Task: estimate the r2SCAN with semicore states result for an O atom (bonded to 1 In, 1 Ga and 1 Zn at 1.77 to 2.14 Å) in amorphous InGaZnO4 of low density (4.75 g/cm³) (defect-free, quenched sample 3) (remark: such values missed their lab check; a learned potential made the glass).
Answer: oxygen-17 quadrupolar coupling C_Q 4.09 MHz